When an O atom (bonded to 4 Zn at 1.88 to 2.06 Å) in underdense amorphous InGaZnO4 of density 5.24 g/cm³ (quenched structure 5, no defects) is calculated with r2SCAN with semicore states (remark: such values missed their lab check; a learned potential made the glass), the C_Q(¹⁷O) is 1.15 MHz.
We ran HSE06 on r2SCAN geometries on an O atom (bonded to 1 In and 2 Zn; 3.73 Å from the defect) at an O vacancy (charge 0; the missing O was bonded to 4 Zn; nearest metals Zn at 1.4 Å, Zn at 1.7 Å, Zn at 2.1 Å, Zn at 2.5 Å and Zn at 3.6 Å) in indium zinc oxide (amorphous, 1 In per 5 Zn) (remark: such values missed their lab check; a learned potential made the glass) and found that its C_Q(¹⁷O) is 5.16 MHz.
When an O atom (bonded to 3 In; 3.95 Å from the defect) at an O vacancy (charge +2; the missing O was bonded to 1 In and 2 Ga; nearest metals In at 2.2 Å, Ga at 2.2 Å, Ga at 2.3 Å, In at 3.4 Å and Zn at 3.4 Å) in amorphous In-Ga-Zn oxide (In:Ga:Zn = 2:3:1) is calculated with LAK on r2SCAN geometries (remark: such values missed their lab check; a learned potential made the glass), the C_Q(¹⁷O) is 4.77 MHz.
We ran r2SCAN on an O atom (bonded to 1 Ga and 2 Zn; 3.97 Å from the defect) at interstitial H (charge -1; as H on metal; nearest metals Ga at 1.6 Å, Zn at 2.0 Å, Zn at 2.1 Å, Zn at 3.2 Å and Zn at 3.3 Å) in a-InGaZnO (In:Ga:Zn = 1:3:6) (remark: such values missed their lab check; a learned potential made the glass; usually not the lowest form at this charge) and found that its C_Q(¹⁷O) is 4.97 MHz and its quadrupolar asymmetry is 0.17.